## ZrPtGe (F-43m)
DFT-PBEsol results
conduction-band effective mass: 1.10 mₑ

## beta-strontium cyanamide, under biaxial strain of -1.6% in the (0001) plane
mBJ results
conduction-band effective mass: 0.83 mₑ

## CuAu-ordered GaAs0.5P0.5
DFT (LDA) results
conduction-band effective mass: 0.07 mₑ

## rhombohedral NaO3Br (R3m)
LAK results
conduction-band effective mass: 0.62 mₑ

## cubic perovskite cesium cadmium fluoride (Pm-3m)
DFT-PBE results
conduction-band effective mass: 0.41 mₑ

## cassiterite (tin dioxide), under an applied pressure of 4 GPa
DFT-PBE results
conduction-band effective mass: 0.20 mₑ
measured: SnO2 (rutile, P42/mnm) at ambient pressure: electron mass = 0.24 m_e

## GaAl2N3 (I4/mmm)
DFT (LDA) results
conduction-band effective mass: 0.46 mₑ

## cesium silver bismuth chloride double perovskite, under an applied pressure of 4 GPa
DFT (LDA) results
conduction-band effective mass: 0.36 mₑ

## delafossite copper indium oxide
DFT-r2SCAN results
conduction-band effective mass: 0.49 mₑ

## trigonal ordered ZnS0.5Te0.5 (P3m1)
DFT-PBEsol results
remark: doubtful: the gap is so narrow that the bands may be inverted
conduction-band effective mass: 0.11 mₑ

## tetragonal YScGa2N4 (P4mm), using the YScIn2N4 cell parameters
SCAN results
conduction-band effective mass: 0.13 mₑ

## B4 magnesium selenide
DFT (LDA) results
conduction-band effective mass: 0.18 mₑ

## tetragonal AlB2N2P (I-4m2), under biaxial strain of -2.4% in the (001) plane
DFT-PBE results
conduction-band effective mass: 0.34 mₑ

## cubic ordered Rb0.75Na0.25Br (Pm-3m)
PBE+D4 results
conduction-band effective mass: 0.40 mₑ

## rhombohedral TiSiC2 (R3m)
DFT-PBEsol results
remark: doubtful
conduction-band effective mass: 0.77 mₑ

## zinc-blende SiGe (F-43m)
BLYP results
conduction-band effective mass: 0.14 mₑ